1. amorphous In-Ga mixed oxide with a molar In-to-Ga ratio of 1:5, Ga atom (bonded to 4 O; 3.69 Å from the defect) at an O vacancy (charge 0; the missing O was bonded to 1 In and 2 Ga; nearest metals Ga at 1.6 Å, Ga at 2.1 Å, In at 2.2 Å, Ga at 3.0 Å and Ga at 3.3 Å): r2SCAN meta-GGA (remark: such values missed their lab check; a learned potential made the glass; the sign means little, as η is near 1) quadrupole coupling C_Q of ⁷¹Ga 20.7 MHz, field-gradient asymmetry η 0.94
2. amorphous oxide with a metal composition of In:Ga:Zn = 1:2:1, Ga atom (bonded to 5 O; 3.72 Å from the defect) at an O vacancy holding one H (charge -1; as H on metal; the missing O was bonded to 2 Ga and 1 Zn; nearest metals Ga at 1.4 Å, Ga at 2.1 Å, Zn at 2.6 Å, Ga at 2.9 Å and Ga at 3.1 Å): r2SCAN meta-GGA (remark: such values missed their lab check; a learned potential made the glass; it may ionize in a larger cell; metals trap two of the electrons, and in HSE06 such forms are almost never as stable as charge +1; the sign means little, as η is near 1) quadrupole coupling C_Q of ⁷¹Ga -8.6 MHz, field-gradient asymmetry η 0.99
3. amorphous In-Ga mixed oxide with a molar In-to-Ga ratio of 1:2, Ga atom (bonded to 5 O; 3.50 Å from the defect) at interstitial H (charge -1; as H on metal; nearest metals Ga at 1.7 Å, In at 1.9 Å, In at 2.4 Å, Ga at 2.9 Å and Ga at 3.4 Å): r2SCAN meta-GGA (remark: such values missed their lab check; a learned potential made the glass; usually not the lowest form at this charge) quadrupole coupling C_Q of ⁷¹Ga 13.2 MHz, field-gradient asymmetry η 0.82
4. amorphous oxide with a metal composition of In:Ga:Zn = 2:3:1, Ga atom (bonded to 4 O; 3.90 Å from the defect) at interstitial H (charge -1; as a hydroxyl; nearest metals In at 2.6 Å, Ga at 2.8 Å, In at 2.9 Å, Ga at 3.0 Å and In at 3.1 Å): HSE06 on r2SCAN geometries (remark: such values missed their lab check; a learned potential made the glass; metals trap two of the electrons, and in HSE06 such forms are almost never as stable as charge +1; includes a lasting rearrangement of the glass) quadrupole coupling C_Q of ⁷¹Ga 14.7 MHz
5. amorphous oxide with a metal composition of In:Ga:Zn = 1:4:1, Ga atom (bonded to 5 O; 2.79 Å from the defect) at interstitial H (charge +1; as a hydroxyl; nearest metals Ga at 2.4 Å, Ga at 2.4 Å, Ga at 2.8 Å, Zn at 2.9 Å and Ga at 3.0 Å): HSE06 on r2SCAN geometries (remark: such values missed their lab check; a learned potential made the glass) quadrupole coupling C_Q of ⁷¹Ga -17.9 MHz
6. Ga2O3 in the amorphous state, Ga atom (neighbours O at 1.85, 1.87, 1.87 and 1.90 Å; nearest metal Ga at 2.97 Å; 2.41 Å from the defect) at interstitial H (charge +1; as a hydroxyl; nearest metals Ga at 2.4 Å, Ga at 2.7 Å, Ga at 3.1 Å, Ga at 3.3 Å and Ga at 3.3 Å): r2SCAN meta-GGA (remark: such values missed their lab check; a learned potential made the glass) quadrupole coupling C_Q of ⁷¹Ga 5.8 MHz, field-gradient asymmetry η 0.35
7. amorphous Ga-Zn oxide (Ga:Zn = 5:1), Ga atom (bonded to 5 O; 2.56 Å from the defect) at interstitial H (charge +1; as a hydroxyl; nearest metals Ga at 2.5 Å, Ga at 2.6 Å, Ga at 2.6 Å, Ga at 2.7 Å and Ga at 3.3 Å): r2SCAN meta-GGA (remark: such values missed their lab check; a learned potential made the glass; includes a lasting rearrangement of the glass) quadrupole coupling C_Q of ⁷¹Ga -19.8 MHz, field-gradient asymmetry η 0.87
8. amorphous Ga-Zn mixed oxide with a molar Ga-to-Zn ratio of 1:1, Ga atom (bonded to 4 O; 3.38 Å from the defect) at interstitial H (charge -1; as H on metal; nearest metals Ga at 1.6 Å, Zn at 2.1 Å, Ga at 2.9 Å, Zn at 3.0 Å and Zn at 3.3 Å): r2SCAN meta-GGA (remark: such values missed their lab check; a learned potential made the glass; usually not the lowest form at this charge) quadrupole coupling C_Q of ⁷¹Ga 21.3 MHz, field-gradient asymmetry η 0.73
9. amorphous Ga-Zn mixed oxide with a molar Ga-to-Zn ratio of 2:1, Ga atom (bonded to 5 O; to 4 O without the defect; 2.65 Å from the defect) at interstitial H (charge -1; as a hydroxyl; nearest metals Ga at 2.4 Å, Ga at 2.4 Å, Ga at 2.6 Å, Ga at 2.9 Å and Ga at 3.0 Å): LAK on r2SCAN geometries (remark: such values missed their lab check; a learned potential made the glass; metals trap two of the electrons; includes a lasting rearrangement of the glass; the sign means little, as η is near 1) quadrupole coupling C_Q of ⁷¹Ga -5.5 MHz
10. amorphous In-Ga mixed oxide with a molar In-to-Ga ratio of 3:1, Ga atom (bonded to 5 O at 1.85 to 2.28 Å), no defects, quench #6: r2SCAN with semicore states (remark: such values missed their lab check; a learned potential made the glass; the sign means little, as η is near 1) quadrupole coupling C_Q of ⁷¹Ga 19.7 MHz